Calculated properties

| crystal | space group | theory | lattice parameter along the a axis [Å] | c-axis lattice parameter [Å] | ρ_calc [g/cm3] | mean NN distance [Å] | P–neighbour distance averaged over the 4 closest atoms [Å] |
|---|---|---|---|---|---|---|---|
| Cu4La2P3 | I-4m2, No. 119 | r2SCAN | 4.044 | 19.64 | 6.462 | 2.509 | 2.416 |